DFT results

We ran PET-OMat, anharmonic (SCPH), on a structure that the potential relaxed and DFT didn't on Cd2 Cs1 [P4/nmm] (temperature: 100) and found that its static ω_min in the supercell (SCPH, ML potential, T = 100 K) is 13 cm-1, its SCPH static frequency of the lowest cell-doubling phonon at 100 K with an MLIP is 13 cm-1, its static frequency of the lowest-lying zone-centre optic mode at 100 K by SCPH with a machine-learning interatomic potential is 25 cm-1, its degree of anharmonicity at 100 K with zero-point vibrations included (SCPH, ML potential) is 0.31, its equilibrium volume at 100 K (SCPH, MLIP) is 43.07 Å^3/atom and its F_vib(100 K, SCPH, MLIP) is -9.7 meV per atom.